DFT results

formula & symmetry & theory & rigidity modulus [GPa] & elastic modulus (E) [GPa] \\
\hline
Zn$_{4}$Pt$_{2}$LiNa & P4/mmm & r2SCAN & 33 & 89 \\
ZnYSi & P6$_{3}$/mmc & r2SCAN & 67 & 161 \\